- surface of amorphous HfO2, initially clean, on which O atoms at an areal density of 5.0 nm⁻² have each been replaced with 2 F, 1.20 nm² supercell: r2SCAN+rVV10 (remark: a rebuilt layer, which a real surface needn't reach; one patch of a glass that a learned potential made) number of back bonds broken in the simulation cell 1
- monoclinic Ga2O3, defect pair of substitutional Mg on the Ga site and a missing O atom, charge 0, spin 1/2, on the O site with 3 Ga at a mean 1.91 Å and the Ga site with 6 O at a mean 2.00 Å, about C1 symmetry, nucleus: O with 3 Ga at 1.85 to 1.91 Å, 3.47 Å from the atom with the most spin: r2SCAN on HSE06 geometries (remark: this charge is never the stable one) ¹⁷O NQCC 6.80 MHz, Voronoi spin population of the atom 0.018 electrons
- the reaction CH3CO* + O* → CH2CO* + OH* on Mo(110): harmonic transition-state theory on RPBE//rev-vdW-DF2 log10 of the forward reaction rate per site in s⁻¹ at unit coverages and 200 °C -2.8, log10 of the forward reaction rate per site in s⁻¹ at unit coverages and 300 °C -0.2, log10 of the forward reaction rate per site in s⁻¹ at unit coverages and 400 °C 1.7, log10 of the reverse rate constant in s⁻¹ at 300 °C, per site at unit coverages 8.9
- amorphous In-Ga-Zn oxide (In:Ga:Zn = 3:1:1), O atom (bonded to 2 Ga and 1 Zn; 2.58 Å from the defect) at an O vacancy holding one H (charge +1; as H on metal; the missing O was bonded to 2 In and 1 Ga; nearest metals Ga at 1.6 Å, In at 2.2 Å, In at 2.6 Å, In at 3.2 Å and In at 3.6 Å): r2SCAN meta-GGA (remark: not checked against measurements; a learned potential made the glass; without the cell's charged background, about 0.2 eV higher per unit of positive charge; with the core hole its sign may differ) O 1s binding energy shift without final-state effects, relative to the O average in the defect-free film 0.60 eV, initial-state O 1s core-level binding energy shift relative to the same atom in the defect-free structure -0.15 eV